Computed values

One impact of a neutral 25 eV He atom on fluorinated (1̄11) facet of m-HfO₂ carrying 18.3 F per nm² (0° incidence, line of flight 1.14 Å from F located 1.0 Å above the top and 1.30 Å from Hf located 0.5 Å under the top, surface temperature 0 K, at the frame of greatest force on the projectile) was studied in r2SCAN molecular dynamics (remark: the total energy wasn't well conserved; one trajectory, not a mean), where its kinetic energy of the projectile equals 4.48 eV.

Within r2SCAN+rVV10//rev-vdW-DF2, the reaction HfCp2* → Hf(Cp)* + (Cp)* on Si-terminated HfSi(210) (axes b < c < a) (remark: the same calculation in rev-vdW-DF2 missed its lab check; DFT didn't follow the whole path) is found to have a forward barrier E_a,fwd, referenced to the adsorbed reactant of 0.72 eV.

Fe on Ga's site next to In on Ga's site in wurtzite GaN in P63mc (charge 0, spin 5/2, about Cs symmetry, nucleus: Fe with 4 N at 1.95 to 1.98 Å, part of the defect and with the most spin) was studied in HSE06, where its spin density integrated over the atom's Voronoi cell equals 4.128 electrons, its s-orbital spin population in the atom's PAW sphere equals 0.017 electrons, its atomic p spin population ρ_p (PAW sphere) equals 0.091 electrons and its d-projected spin magnetization within the atom's PAW sphere equals 3.929 electrons.

A Bi–Sb defect pair (BiSi–SbSi) in silicon (overall spin moment 1 μB when the defect charge is +1, 0 μB when it is 0) was studied in HSE06 (remark: it has rearranged away from the named sites; the pair isn't bound at some charges; one vibration describes it poorly; such values missed their lab check), where its Huang-Rhys parameter for charge state +1, from the relaxed geometry of charge state 0 equals 52, its ħω_eff, charge state q = +1, along the +1/0 configuration coordinate equals 8 meV, its ħω_eff, charge state q = 0, along the +1/0 configuration coordinate equals 9 meV and its PL FWHM (0 K, hole capture, initial charge 0) equals 0.10 eV.

Within r²SCAN, a H interstitial defect (Hᵢ) in 3C-silicon carbide in F4̄3m (total spin moment of 1 μB in the 0 charge state and 0 μB in the -1 charge state, with a metastable structure in the 0 charge state) (remark: one charge is never the lowest (negative U); such values missed their lab check) is found to have a luminescence band width at 0 K for capture of an electron by the defect with charge 0 of 0.41 eV.

The band of the symmetric C-H stretch of CH3 bonded to Si (3 modes per cell) at the reacting site after the step SiMe3(NMe2) → SiMe3* + NMe2* on pristine Rh(111) slab (1.0 nm² per periodic cell) was studied in r2SCAN+rVV10 (remark: the product may have lower forms), where its avg. bond length (stretching bonds) equals 1.098 Å and its bond-parallel Cartesian force constant k_∥ between the two bonded atoms equals 29.2 eV/Å².

A vacancy–H defect pair (V_O–Hᵢ) in zirconium silicate in I4₁/amd (charge +1, Cs symmetry, local vibrational mode: the highest of 2, mainly a stretch of Si-H) was studied in r²SCAN (remark: the H fills the vacancy; rough, as the stretch pulls hard on its neighbours), where its Δω_harm (H→D at the defect) equals -578.3 1/cm and its harmonic isotopic frequency ratio ω_H/ω_D (D substituted for the H atom of the defect) equals 1.397.

A Li interstitial defect (Liᵢ) in zirconium carbide in Fm3̄m was studied in r²SCAN (remark: not checked against measurements), where its Li defect formation energy (reference: elemental bulk Li) equals 3.13 eV.

A Zn atom (bonded to 4 O at 1.91 to 2.08 Å) in non-crystalline In–Ga–Zn oxide with [In]:[Ga]:[Zn] = 2:1:3 (sample 6, generated by quenching, no defect introduced) was studied in LAK on r2SCAN geometries (remark: such values missed their lab check; a learned potential made the glass), where its ⁶⁷Zn C_Q equals -12.8 MHz.

the reaction ZrCpCl3* → Zr(cyclo[CCHCHCHCH])Cl3* + H* on Si-terminated ZrSi2(021) (axes c < a < b) was studied in RPBE//rev-vdW-DF2 (remark: this method puts whole depositions too far uphill), where its ΔE of reaction with adsorbates at infinite separation equals -0.17 eV.

La on Zr's site next to N on O's site in monoclinic ZrO2 in P21/c (charge +1, spin 1/2, on the O site with 3 Zr at a mean 2.09 Å, about C1 symmetry, nucleus: O with 1 N at 1.38 Å and 3 Zr at 2.29 to 2.33 Å, 1.38 Å from the atom with the most spin) was studied in DD-PBE0 on HSE06 geometries, where its isotropic ¹⁷O hyperfine constant A_iso equals -12.2 MHz, its axial component of the ¹⁷O hyperfine tensor, (A∥ − A_iso)/2 equals -23.9 MHz, its ¹⁷O quadrupole coupling constant equals -11.5 MHz and its spin density integrated over the atom's Voronoi cell equals 0.131 electrons.

Within RPBE//rev-vdW-DF2, HCOOH(ads) → CHOH(ads) + O(ads) on acetylacetonate-covered Mo(321) (1.8 ligands/nm²) (1.67 nm² cell, acac: acetylacetonate) (remark: the layer has a lower arrangement that the search missed; the clean surface's cell may differ in width) is found to have a coverage-induced shift of the transition-state energy from its clean-surface value, both relative to the gas phase of 0.30 eV.

Within r2SCAN+rVV10, SiMe3(NMe2) adsorbed on bare zinc-blende ZnS(110) (not dissociated, surface concentration 0.82E14 cm-2) is found to have a minimum N-Zn distance between adsorbate N and surface Zn of 2.14 Å, a largest Si-N bond length change, adsorbed minus free molecule of 0.084 Å, a largest C-N bond length change, adsorbed minus free molecule of 0.035 Å and a largest Si-C bond length change, adsorbed minus free molecule of -0.016 Å.

Within ωB97X-D3(BJ), the gas-phase oxidative addition Rh(EtCp) + HI → RhH(EtCp)I is found to have a ΔS‡(298 K, 1 bar) from separated reactants on the triplet surface of -134.1 J/(mol K) and a zero-point component of ΔH‡ for the S = 1 pathway vs. separated reactants of 2.0 kJ/mol.

RuF₅* + AlH₂* -> RuF₄* + AlH₂F* on Al/Ru-terminated RuAl (110) was studied in harmonic transition-state theory on optB88-vdW//rev-vdW-DF2 (remark: the same calculation in rev-vdW-DF2 missed its lab check on barriers; the saddle has no imaginary mode on a rigid slab), where its lg(k_rev/s⁻¹) at 300 °C, site-normalised, unit coverages equals -9.2.

Within DD-PBE0 on HSE06 geometries, Sn on Si's site next to interstitial Li in alpha-quartz SiO2 in P3221 (charge 0, spin 1/2, about C1 symmetry, nucleus: Sn with 4 O at 1.96 to 2.11 Å, part of the defect and with the most spin) is found to have a spin density integrated over the atom's Voronoi cell of 0.485 electrons.

Within HISS, a S-for-O substitution (SO) in β-gallium(III) oxide (O site, CN = 3 (Ga), d_avg = 1.91 Å, M = 1 μB (q = +3), 0 μB (q = +2)) (remark: one charge is never the lowest (negative U); the host also self-traps holes; such values missed their lab check) is found to have a vertical valence-band-to-defect transition energy, initial charge +3 of 2.41 eV.

B substituted at the Zr position in non-crystalline Ni₅₀Zr₅₀ (site-averaged) was studied in RPBE on r2SCAN geometries (remark: not checked against measurements; a learned potential made the glass; only 1 site gave a value; sites were chosen for an easy hop of the host's atom), where its vacancy exchange barrier with a neighboring Zr vacancy equals 0.80 eV.

An O atom (neighbours In at 2.04 Å (which has 4 O), In at 2.11 Å (5 O), In at 2.30 Å (5 O), In at 2.35 Å (6 O); 2.62 Å from the defect) at an O vacancy holding one H (charge +1; as H on metal; the missing O was bonded to 3 In and 1 Zn; nearest metals In at 1.9 Å, In at 2.3 Å, In at 2.3 Å, Zn at 2.7 Å and In at 3.3 Å) in indium zinc oxide (amorphous, 2 In per 1 Zn) was studied in r2SCAN ΔSCF (remark: not checked against measurements; a learned potential made the glass; without the cell's charged background, about 0.2 eV higher per unit of positive charge), where its core-electron binding energy shift ΔCEBE of O 1s from the O mean in the defect-free film equals 0.15 eV.

Within LDA + Landauer transport, substitutional Co on the Al site at the Σ5(210)[001] symmetric tilt grain boundary of CsCl-type NiAl (solute coverage 1.36 atoms/nm²) (remark: the same calculation in r2SCAN missed its lab check on pure metals' clean boundaries; what a magnetic solute adds depends strongly on the functional; the functionals differ on the solute's moment; may not be converged) is found to have an AR_↑ of 1.67 fΩ m² and a specific resistance for spin-down electrons of 1.82 fΩ m².

Within r²SCAN, an extra La atom in amorphous La2Si2O7 (charge +3, mean over cells' lowest sites) (remark: a learned potential made the glass) is found to have a Bader charge of La of 2.22 e and a net spin moment of 0.0 μB.

Within HISS, Sn on C's site next to a vacancy of C in C in Fd-3m (net spin 2 μB at charge 0 and 1 μB at charge -1) (remark: such values missed their lab check) is found to have a luminescence band width at 0 K for capture of an electron by the defect with charge 0 of 0.16 eV and a PL FWHM (0 K, hole capture, initial charge -1) of 0.16 eV.

Within HSE06, interstitial H near the interface of Al2O3 on Si(001) (7.9 Å into the Si from interface 2, the lower (001) face of Si against Al2O3, bonded to 2 Si at charge +1, bonded to 1 Si at charge -1) (remark: one site in one model; its depth differs with its charge; this method missed its lab check) is found to have a Hubbard U of the defect level, U_eff, with q = 0 as the middle charge state of -0.18 eV.

Within RPBE, ruthenium monosilicide in Pm3̄m (equitriaxial tensile stress state) is found to have a stress under hydrostatic tension at 0.8% mean linear strain of 5.53 GPa, a stress under hydrostatic tension at 2% mean linear strain of 12.6 GPa and a stress under hydrostatic tension at 4% mean linear strain of 21.7 GPa.

Within HSE06 ΔSCF on r2SCAN+rVV10 geometries, a C atom (in C6H15InN; bonded to 3 H and In) of the adsorbed product of the step O-H* + InMe2(dmp) → O-InMe(dmp)* + CH4 (dmp = 3-dimethylaminopropyl) on hydroxylated wurtzite ZnO(0001) (5.6 bridging OH/nm²) (0.92 nm⁻² coverage) (remark: its lab check passed, but had no case like this; the slab has an unscreened polarization field; the slab's own field lowers the top's lines by roughly 0.2 eV against the substrate's; the product may have lower forms) is found to have a BE(C 1s) relative to E_vac of the surface prior to adsorption (single-line experimental calibration) of 287.27 eV.

Within r2SCAN on HSE06 geometries, an O–vacancy defect pair (ON–VB) in h-boron nitride in P6₃/mmc (at the measured lattice, charge 0, spin 1, about C2v symmetry, nucleus: B with 3 N at 1.40 to 1.46 Å, 1.4 Å from the atom with the most spin, mean of 2 alike) is found to have a ¹¹B nuclear quadrupole coupling eQV_zz/h of 3.52 MHz and a spin density integrated over the atom's Voronoi cell of -0.002 electrons.

Al,W co-doped antipolar orthorhombic Pbca ZrO₂ with 6.25% Al and 3.12% W on the cation sites (stress-free, Zr₂₉Al₂WO₆₄ SQS supercell, one configuration) was studied in r2SCAN+rVV10, where its V/N_cation equals 33.10 Å^3.

Within r2SCAN+rVV10, initially bare tetragonal SrTiO3(001), SrO-ended, after replacing 0.8 O per nm² by S (1.21 nm² slab cell) (remark: from a provisional projection) is found to have an avg. ICOHP (Sr–O back bonds, intact), before modification, surface Sr binding 1 added S of -0.63 eV and a final-state average ICOHP of the unbroken back bonds to O of surface Sr atoms having 1 added S neighbours of -0.58 eV.

The recoil ejection of O from the surface of (110) surface of aluminum, initially bare, with 8.9 oxygen atoms added per square nanometer (outermost surface O, 2-fold coordinated to Al, one run after a 11.0 eV kick straight out along the normal, lateral cell area 0.90 nm², 0 K) was studied in r2SCAN molecular dynamics, where its vertical rise Δz of O at 60.84 fs equals 3.57 Å and its vertical rise Δz of O at 79.02 fs equals 4.06 Å.

Within LAK on r2SCAN geometries, Zn2SnO4 (P4122) with Si on 6.25% of the Sn sites (7.7×10²⁰ cm⁻³) (periodic array of neutral dopants, at the undoped r2SCAN lattice, no spin-orbit coupling) (remark: not checked against measurements) is found to have a ratio of doped to pristine conduction band velocity where E_F would lie with one electron per dopant, corrected for the array's zone folding of 0.99, a conduction-band unfolding weight at the nominal Fermi energy for one electron per impurity of 99 %, a silicon admixture in the conduction band at the level reached if each dopant gave one electron of 0.4 % and a CB weight on replaced host atom (undoped, at E_F for n = N_dopant) of 1.4 %.

Within r2SCAN+rVV10, the reaction C(CH3)3* → H* + CH2C(CH3)2(g) (β-hydride elimination; the group's β H atom goes to the In atom that bore the alkyl) at two bonded surface atoms (In-C(CH3)3 and bare P) on otherwise clean InP(111)A with the 2×2 reconstruction (in-plane supercell area 1.80 nm²) is found to have a difference in zero-point energy between the separated products and the reactant state (products minus reactant) of -0.17 eV.

Within r²SCAN, a freestanding 1.17-nm-thick (110)-oriented thin film of niobium in Im3̄m (5 atomic layers thick, top surface covered by an ordered oxygen overlayer at 6.4 atoms nm⁻²) (remark: this method missed its lab check on elements' work functions) is found to have an average work function of the top and bottom surfaces of 4.68 eV.